| Formula | Space group | Case | Theory | Remark | Result |
|---|---|---|---|---|---|
| KGeAsCl2 | P-6m2 | at 1.5 GPa | LAK | - | density of states within about 0.2 eV of the Fermi level 0.975 states/eV per atom |
| K2WCl6 | Fm-3m | -0.5% biaxial strain in the (001) plane | r²SCAN | - | density of states within about 0.2 eV of the Fermi level 1.144 states/eV per atom; energy relative to the unstrained cell 0.168 meV/atom; mean in-plane stress, positive in tension -0.132 GPa |
| Ni3S2 | R32 | +3.6% biaxial strain in the (11-20) plane | GGA-PBE | - | density of states within about 0.2 eV of the Fermi level 0.478 states/eV per atom; energy relative to the unstrained cell 19.11 meV/atom; mean in-plane stress, positive in tension 6.020 GPa |
| RbWO3 | Pm-3m | - | r²SCAN | doubtful | density of states within about 0.2 eV of the Fermi level 0.206 states/eV per atom |
| MnFeGa2 | P4/mmm | - | GGA-PBEsol | - | density of states within about 0.2 eV of the Fermi level 0.857 states/eV per atom; mean Fermi velocity 2.747 10⁵ m/s; spin polarisation near the Fermi level -65.77 %; largest spin moment on one atom 2.332 μB |
| Hf3Zr2C4N | Cm | - | GGA-PBEsol | - | density of states within about 0.2 eV of the Fermi level 0.166 states/eV per atom |
| Pd2Si | P-62m | +2.4% uniaxial strain along [1-100] | LAK | - | density of states within about 0.2 eV of the Fermi level 0.215 states/eV per atom; energy relative to the unstrained cell 1.807 meV/atom; uniaxial stress, positive in tension 1.850 GPa |
| BaAl4Si3 | P4/mmm | on the lattice of BaMg4Si3 | GGA-PBE | - | density of states within about 0.2 eV of the Fermi level 0.358 states/eV per atom; elastic constant C11 41.84 GPa; elastic constant C12 45.49 GPa; elastic constant C13 29.24 GPa; elastic constant C33 22.15 GPa; elastic constant C44 7.02 GPa |
| Pd6GeSi2 | P-6 | -3% biaxial strain in the (0001) plane | PBE+D2 | doubtful: the k-mesh, or the interpolation on it, may be too coarse | density of states within about 0.2 eV of the Fermi level 0.238 states/eV per atom |
| B2NSb | Cmm2 | - | r2SCAN+D3(BJ) | - | density of states within about 0.2 eV of the Fermi level 0.226 states/eV per atom; mean Fermi velocity 6.229 10⁵ m/s |
| RuTaCN | P63mc | - | r²SCAN | - | density of states within about 0.2 eV of the Fermi level 0.180 states/eV per atom |
| rock-salt CdTe | Fm-3m | -4.5% biaxial strain in the (001) plane | r²SCAN | - | density of states within about 0.2 eV of the Fermi level 0.259 states/eV per atom; mean Fermi velocity 6.495 10⁵ m/s; energy relative to the unstrained cell 42.13 meV/atom; mean in-plane stress, positive in tension -5.888 GPa |
| Pt2GeSi | P21/m | +1% biaxial strain in the (001) plane | AM05 | - | density of states within about 0.2 eV of the Fermi level 0.249 states/eV per atom; energy relative to the unstrained cell 2.380 meV/atom; mean in-plane stress, positive in tension 2.383 GPa |
| B2 PdMn | - | - | GGA-PBEsol | not the ground state | density of states within about 0.2 eV of the Fermi level 0.557 states/eV per atom; mean Fermi velocity 6.016 10⁵ m/s; spin polarisation near the Fermi level -42.62 %; elastic constant C11 134.6 GPa; elastic constant C12 162.8 GPa; elastic constant C44 93.05 GPa |
| C2Si3 | Cm | -3.6% uniaxial strain along [100] | optB88-vdW | - | density of states within about 0.2 eV of the Fermi level 0.110 states/eV per atom |
| Hf2NP | R-3m | - | r2SCAN+rVV10 | - | density of states within about 0.2 eV of the Fermi level 0.196 states/eV per atom; mean Fermi velocity 4.336 10⁵ m/s |